beta-PbO2 (P42/mnm), +1.2% biaxial strain in the (100) plane | LDA | E_strain 1.656 meV per atom | mean in-plane stress (negative in compression) 1.767 GPa
CsY2TlSe4 (P-6m2, No. 187), -1% [0001] uniaxial strain | optB88-vdW | E_strain 0.606 meV per atom | uniaxial stress (tension positive) -0.607 GPa
Pb3Sn3S4Se2 (P3m1, No. 156), -1% [0001] uniaxial strain | LDA | E_strain 0.426 meV per atom | uniaxial stress (tension positive) -0.536 GPa
Al3B3As4Sb2 (P3m1, No. 156), (0001)-plane biaxial strain: +0.75% | SG4 | E_strain 1.088 meV per atom | mean in-plane stress (negative in compression) 1.202 GPa
LiAg3I4 (I-42m), +2% biaxial strain in the (001) plane | PET-OMAD-S (machine-learned potential) | E_strain 1.181 meV per atom | mean in-plane stress (negative in compression) 0.283 GPa
AgCuCdSiTe4 (I-4, No. 82), (110)-plane biaxial strain: -1% | PBEsol | E_strain 1.516 meV per atom | mean in-plane stress (negative in compression) -0.846 GPa
ZnTiF6 (Fm-3m, No. 225), (001)-plane biaxial strain: -1.5% | r2SCAN | E_strain 5.019 meV per atom | mean in-plane stress (negative in compression) -3.847 GPa
BeZn4SeTe4 (Imm2, No. 44), (100)-plane biaxial strain: +1% | r2SCAN | E_strain 1.780 meV per atom | mean in-plane stress (negative in compression) 1.079 GPa
BeZn3Te4 (P-43m, No. 215), (001)-plane biaxial strain: -3% | MACE-MPA-0 (machine-learned potential) | E_strain 10.47 meV per atom | mean in-plane stress (negative in compression) -2.044 GPa
B2 AuMg (Pm-3m, No. 221), (001)-plane biaxial strain: +2.25% | HSE12+SOC (remark: doubtful: the k-mesh, or the interpolation on it, may be too coarse) | E_strain 6.529 meV per atom | mean in-plane stress (negative in compression) 2.912 GPa
ScGaAl2N4 (Cmmm, No. 65), +2% (100) biaxial strain, out-of-plane dimension fixed | r2SCAN | E_strain 13.72 meV per atom | mean in-plane stress (negative in compression) 11.58 GPa
CdHgSTe (Cm, No. 8), [010]–[001] shear strain: +2.4% | r2SCAN | E_strain 0.832 meV per atom | τ 0.370 GPa
K2NiF4-type Ba2SnO4, +1% [001] uniaxial strain | PET-OMAD-S (machine-learned potential) | E_strain 0.731 meV per atom | uniaxial stress (tension positive) 1.450 GPa
Bi2OS2 (P4/nmm, No. 129), (001)-plane biaxial strain: +1% | r2SCAN+D3(BJ) | E_strain 2.572 meV per atom | mean in-plane stress (negative in compression) 1.883 GPa
LuMoO4Br (P-1, No. 2), -0.8% [001] uniaxial strain | PBEsol | E_strain 0.325 meV per atom | uniaxial stress (tension positive) -0.758 GPa
ordered Sn0.25Ge0.75 (R3m, No. 160), (0001)-plane biaxial strain: +1% | PET-OMAD-S (machine-learned potential) | E_strain 1.752 meV per atom | mean in-plane stress (negative in compression) 1.096 GPa
CsTlO2 (R-3m, No. 166), (0001)-plane biaxial strain: -1.5% | r2SCAN | E_strain 4.839 meV per atom | mean in-plane stress (negative in compression) -2.897 GPa
tetragonal AgGaS2, uniaxial [110] strain of +2.4%, laterally clamped | PBEsol | E_strain 4.210 meV per atom | uniaxial stress (tension positive) 2.633 GPa
In3GaP3Sb (R3m), -3% uniaxial strain along [1-100] | r2SCAN | E_strain 7.005 meV per atom | uniaxial stress (tension positive) -2.781 GPa
Ga5AlP4As2 (P3m1, No. 156), +2% [11-20] uniaxial strain | GFN1-xTB (tight binding) | E_strain 1.893 meV per atom | uniaxial stress (tension positive) 1.278 GPa
AlN (Fm-3m), -0.8% uniaxial strain along [111] | LDA | E_strain 1.284 meV per atom | uniaxial stress (tension positive) -5.636 GPa
cubic perovskite CsHgF3 (Pm-3m), -3.6% biaxial strain in the (111) plane, other dimensions held | PBEsol+D3(BJ) | E_strain 24.93 meV per atom | mean in-plane stress (negative in compression) -6.670 GPa
h-BN (P6_3/mmc, No. 194), [1-100]–[0001] shear strain: +4.5% | rev-vdW-DF2 | E_strain 0.316 meV per atom | τ 0.259 GPa
half-Heusler NbRhSn, +0.75% [111] uniaxial strain | PET-MAD-S 1.6 (machine-learned potential) | E_strain 0.518 meV per atom | uniaxial stress (tension positive) 1.113 GPa